{"formula": "Rb2LiCrI6", "sg": "P-3m1", "case": "(10-10) surface, 13.6 Å film", "xc": "DFT-r2SCAN", "magnetic moment per atom [μB per atom]": 0.30}
{"formula": "orthorhombic FeF2", "sg": "Pbcn", "case": "(010) face, 11.5 Å thick layer", "xc": "BEEF-vdW", "remark": "not the ground state", "EA [eV]": 5.30}